First-principles data

* third transition state in the aqueous cleavage of the Si-Si bond of SiH(OSiH3)2-SiH3 (a cluster model of silicon's native oxide) by water (helped by NH3), 3 further explicit waters, etchant at 1 mol/L, associative path; at this point: H transfer: ωB97M-V/SMD//B3LYP-D4 q_IAO(central Si) 1.67 e, IAO charge on the leaving Si -0.09 e
* the third transition state in the aqueous cleavage of the Si-Ge bond of Si(GeH3)(OH)2-GeH3 (a cluster model of SiGe) by water, 4 further explicit waters, in pure water, associative path; at this point: H transfer: ωB97M-V/SMD//B3LYP-D4 q_IAO(central Si) 1.58 e, IAO charge on the leaving Ge -0.20 e
* fourth transition state in the aqueous cleavage of the Si-Si bond of SiH2-Si on an edge of a ten-atom cage cut from silicon and capped with H, as on a (100) face (a cluster model of silicon) by NH2O⁻, 3 further explicit waters, etchant at 1 mol/L, associative path; at this point: H transfer: ωB97M-V/SMD//B3LYP-D4 q_IAO(central Si) 0.88 e, IAO charge on the leaving Si -0.20 e
* third transition state in the aqueous cleavage of the Si-Si bond of SiHF-Si on an edge of a ten-atom cage cut from silicon and capped with H, as on a (100) face (a cluster model of silicon) by water (helped by NH3), 3 further explicit waters, etchant at 1 mol/L, associative path; at this point: H transfer: ωB97M-V/SMD//B3LYP-D4 q_IAO(central Si) 1.29 e, IAO charge on the leaving Si -0.21 e
* intermediate in the aqueous cleavage of the Si-Sb bond of SiH2(OH)-SbH2 (a cluster model of antimony-doped silicon) by water (helped by H3PO4), 3 further explicit waters, etchant at 1 mol/L, direct path with no adduct; at this point: with the bond broken and a new group on the center: ωB97M-V/SMD//B3LYP-D4 q_IAO(central Si) 1.38 e, IAO charge on the leaving Sb -0.48 e
* fourth transition state in the aqueous cleavage of the Si-Si bond of SiH3-SiH3 (a cluster model of silicon) by F⁻, 1 further explicit water, etchant at 1 mol/L, associative path; at this point: H transfer: ωB97M-V/SMD//B3LYP-D4 q_IAO(central Si) 1.06 e, IAO charge on the leaving Si -0.08 e
* third transition state in the aqueous cleavage of the Si-Ge bond of Si(OH)3-GeH3 (a cluster model of SiGe) by F⁻ with NH4⁺, 3 further explicit waters, etchant at 1 mol/L, its parts already together, associative path; at this point: H transfer: ωB97M-V/SMD//B3LYP-D4 q_IAO(central Si) 1.96 e, IAO charge on the leaving Ge -0.10 e